Compound & Symmetry & Case & Theory & Remark & Result \\
\hline
melt-quenched amorphous InGaZnO$_4$ (quench rate 270 K/ps) & - & O atom (bonded to 1 In and 3 Zn; 3.16 Å from the defect) at interstitial H (charge -1; as a hydroxyl; nearest metals Zn at 2.4 Å, Zn at 2.5 Å, Ga at 2.5 Å, Zn at 2.9 Å and Zn at 3.1 Å) & LAK on r2SCAN geometries & such values missed their lab check; a learned potential made the glass; metals trap two of the electrons, and in HSE06 such forms are almost never as stable as charge +1; the sign means little, as η is near 1 & C_Q(¹⁷O) -1.33 MHz \\
S substituting for Si at the metastable form of the coincidence interface of Si-terminated NiSi2(111) with O-terminated α-quartz SiO2(0001) & - & 1 solute per 0.88 nm², 7:4 surface unit cell match, twist angle 19.1°, SiO$_2$ strain 2.4% and 2.4% & r²SCAN & this method missed its lab check; an idealized interface, with no sites tried inside the SiO2; the partner has distorted; the clean interface may be only metastable; the two sides sheared, so it depends on the coverage; the fracture surfaces are metastable; the conductor would break within itself first; the bare oxygen-rich face may have a lower form & solute-induced change in the work of separation per solute atom in the Rice-Wang model, solute on the NiSi$_2$ side after fracture (negative = embrittling) -1.79 eV; change in ideal work of separation per unit area on solute segregation, solute remaining on the NiSi$_2$ surface -0.33 J m-2 \\
clean CoSi$_2$(111) with the surface stacking sequence Si/Co/Si & - & O atom (bonded to H and C, and to Si of the surface) of intact adsorbed MeOH, surface concentration Γ = 0.91 nm⁻² & r2SCAN+rVV10 & - & bond length d(O-H) 0.97 Å; bond length d(O-C) 1.46 Å; oxygen–silicon bond distance to the surface 1.91 Å; vertical offset Δz from the highest non-H atom of the pre-adsorption surface 1.8 Å \\
free-standing (001) slab of tetragonal (P42/nmc) Hf$_{0.5}$Zr$_{0.5}$O$_2$ with 6 cation layers & - & hkl for a 3.6 × 3.6 × 5.2 Å cell, Hf/Zr planes alternating, 1 × (O → 2 Cl) per face per 26 Å² & r2SCAN+rVV10 & not checked against measurements; the film left that phase as it relaxed, and what it became depends on the search; the k-mesh can miss a band edge & ionisation potential averaged over the two faces 8.38 eV; electron affinity averaged over both surfaces 4.21 eV; computed E$_{gap}$ (counting any surface states) 4.17 eV \\
CH$_3$C(CH$_3$)OH* dissociation to CH$_3$C(CH$_2$)OH* + H* at the (110) surface of molybdenum & - & - & rev-vdW-DF2 & not checked against measurements & energy change of the surface reaction, each species adsorbed on its own -0.86 eV \\
Y adatom on free-standing monolayer 2H-MoSe$_2$ & - & - & dielectric-dependent range-separated hybrid r2SCAN & such values missed their lab check & (2+/+) CTL above the VBM 0.56 eV; (2+/+) CTL below the CBM 1.88 eV; Fermi-level position of the +2/+1 charge-state transition, with the vacuum level as zero -5.43 eV \\
CH$_3$C(C)CH* decomposition to CH$_3$CC* + CH* on an Al-terminated γ-TiAl(110) slab & - & - & harmonic transition-state theory on RPBE//rev-vdW-DF2 & - & 200 °C forward rate constant, log10(k/s⁻¹) 5.0; 300 °C forward rate constant, log10(k/s⁻¹) 6.3; 400 °C forward rate constant, log10(k/s⁻¹) 7.3; log10 of the backward rate constant in site⁻¹ s⁻¹ at 300 °C and unit coverages 4.1 \\
amorphous In-Ga-Zn-O (In:Ga:Zn = 4:2:3) & - & In atom (neighbours O at 2.04, 2.07, 2.11, 2.19 and 2.34 Å; nearest metal Ga at 3.31 Å; 2.31 Å from the defect) at an O vacancy (charge +2; the missing O was bonded to 3 In; nearest metals In at 2.3 Å, In at 2.4 Å, In at 2.7 Å, Ga at 3.0 Å and Zn at 3.1 Å) & r²SCAN & such values missed their lab check, which had only other elements; a learned potential made the glass; includes a lasting rearrangement of the glass & nuclear quadrupole interaction constant C_Q(¹¹⁵In) -360 MHz; η (EFG) 0.44 \\
Si(001)-(2×1)-H surface with the in-plane lattice strained −3.0% from its unstrained value & - & reaction H* + H* → H2(g) (recombinative desorption) with one atom from each of two neighbouring top atoms that aren't dimerised (SiH-H and SiH-H), 2.22 nm² surface cell & rev-vdW-DF2//r2SCAN+rVV10 & not checked against measurements & E$_{rxn}$ to fully separated products 0.09 eV; energy change of reaction up to the adsorbed products 0.05 eV; desorption energy E$_{des}$ (gaseous product) 0.04 eV \\
TiN & Fm-3m & free-standing 4.02 nm thick (100) film, 19 atomic layers, 300 K, current along [001] & RPBE on rescaled r2SCAN geometries & not checked against measurements & ballistic conductance divided by width (G$_b$/W) 56.8 G₀/nm; ballistic conductance per unit cross-sectional area 1.08 ×10¹⁵ S/m²; ballistic conductance per unit area normalised by its bulk value 0.986; bulk-normalized conductivity (CRTA, same τ as bulk) 0.924 \\
Hf-doped rocksalt AlN with Hf on 12.5% of cation sites and charge-compensating cation vacancies on 4.17% & - & fully relaxed, single Al$_{40}$Hf$_6$N$_{48}$ SQS & HSE06 on r2SCAN+rVV10 geometries & not checked against measurements & ΔE$_v$ relative to wurtzite (anion alignment) 0.12 eV; lowest unoccupied level relative to that of the wurtzite phase, aligned at the anions -0.43 eV \\
baddeleyite-type HfO$_2$ & - & Li–C defect pair ($\mathrm{Li_{i}}$–$\mathrm{C_{O}}$), most favourable atomic arrangement for each defect charge & DD-r2SCAN & not checked against measurements & acceptor ionization energy (0/−) 3.40 eV; pressure dependence of the (0/-1) level above E$_V$, d(E$_T$ − E$_V$)/dP 19 meV/GPa; pressure coefficient of the (0/-1) transition level relative to the conduction band, as depth below the CBM -12 meV/GPa \\
Al(CH$_3$)* + H* -> Al* + CH$_4$* on RhAl(110) (Al/Rh termination) & - & - & harmonic transition-state theory on optB88-vdW//rev-vdW-DF2 & the same calculation in rev-vdW-DF2 missed its lab check on barriers & base-10 logarithm of the per-site forward rate constant in s⁻¹ at 200 °C and unit coverages -7.8; base-10 logarithm of the per-site forward rate constant in s⁻¹ at 300 °C and unit coverages -4.2; base-10 logarithm of the per-site forward rate constant in s⁻¹ at 400 °C and unit coverages -1.7; log10 of the backward rate constant in site⁻¹ s⁻¹ at 300 °C and unit coverages 0.8 \\
alpha-Al2O3 & R-3c & He migration by the interstitial mechanism, path: the lowest for long-range travel, charge 0 & r²SCAN & not checked against measurements & lowest principal value of the migration dipole tensor, P$_{saddle}$ − ⟨P$_{ground}$⟩ with the ground state averaged over its orientations (positive when it dilates the lattice) -1.9 eV; middle eigenvalue of ΔP = P$_{saddle}$ − ⟨P$_{ground}$ state⟩, with ⟨ ⟩ the average over orientations (positive for lattice expansion) 4.8 eV; maximum eigenvalue of the elastic dipole difference P$_{saddle}$ − ⟨P$_{gs}$⟩, with ⟨ ⟩ the average over orientations (positive = expansive) 10.1 eV \\
Ta,N-codoped monoclinic Hf$_{0.5}$Zr$_{0.5}$O$_2$ (P21/c) with Ta on 3.12% of cation sites and N on 1.56% of anion sites & - & fully relaxed, single Zr$_{16}$Hf$_{15}$TaO$_{63}$N SQS & r²SCAN & - & orientationally averaged static dielectric constant, clamped cell 19.1; lowest principal low-frequency permittivity at constant strain, electronic plus ionic 15.9; intermediate principal static dielectric constant (strain-clamped) 19.7; largest principal low-frequency dielectric constant, clamped (fixed strain) 21.6 \\
gaseous TaH & - & name: tantalum monohydride & ωB97X-D3(BJ) & a ground state's spin is unsure & zero point energy (ZPE) 0.115 eV; vibrational wavenumber in the harmonic approximation 1861 1/cm \\
F$_5$Pt & P2$_1$/c & - & optB88-vdW//rev-vdW-DF2 & not checked against measurements; open d shells are described poorly without a U & Gibbs free energy of formation at 200 °C from solid Pt and F$_2$ gas at 1 bar (harmonic approximation) -0.952 eV/atom; Gibbs free energy of formation at 300 °C from solid Pt and F$_2$ gas at 1 bar (harmonic approximation) -0.888 eV/atom; Gibbs free energy of formation at 400 °C from solid Pt and F$_2$ gas at 1 bar (harmonic approximation) -0.824 eV/atom \\
gas-phase dissociation GaH2(NH3)⁻ (in loosely held pieces) → GaH(NH3)⁻ (as loosely held pieces) + H & - & - & ωB97M-V//ωB97X-D3(BJ) & not checked against measurements & dissociation energy (T = 0 K) 2.81 eV \\
gaseous GeMeI2⁺ & - & singlet, cation of: diiodo(methyl)germanium & ωB97X-D3(BJ) & - & Hirshfeld charge on Ge 0.49 e; methyl ligand Hirshfeld charge q(Me) 0.13 e; Hirshfeld net atomic charge on each iodine 0.19 e \\
gaseous RuI(CO)⁺ & - & triplet, cation of: carbonyliodoruthenium & B2GP-PLYP-D3(BJ)//ωB97X-D3(BJ) & - & E$_{elec}$(S = 2) − E$_{elec}$(S = 1) 0.46 eV \\
Pd_3 on clean AlN(10$\bar{1}$0) & - & lowest-energy isomer identified, without surface reaction & r2SCAN+rVV10 & this method missed its lab check & E$_b$/n relative to isolated adatoms (positive = attractive) 0.31 eV; energy required to detach a single atom from the cluster onto the bare surface as an isolated adatom 0.54 eV; average binding energy per atom of the supported cluster, free-atom reference (positive = bound) 3.36 eV \\
the reaction CH3C(CH)CHC(CH2)CH3* → CH3C(CH)CHC(CH)CH3* + H* on Ru(10-15) & - & - & optB88-vdW//rev-vdW-DF2 & the same calculation in rev-vdW-DF2 missed its lab check & activation energy (E$_a$) relative to the adsorbed reactant state 0.32 eV \\
SiFN(CH$_3$)$_2$ on the Ru/Si-terminated CsCl-type RuSi(110) surface & - & - & RPBE//rev-vdW-DF2 & the same calculation in rev-vdW-DF2 missed its lab check & E$_f$ vs. CH$_4$(g), NH$_3$(g), SiH$_4$(g), HF(g) and H$_2$(g) 0.39 eV \\
an adlayer of N(CH3)2 on Al-terminated RuAl(100) & - & 1.07 nm² cell & rev-vdW-DF2 & not checked against measurements & coverage-dependent average formation energy per adsorbate, θ = 6.5 nm⁻², relative to CH$_4$, NH$_3$ and H$_2$ in the gas phase 1.69 eV \\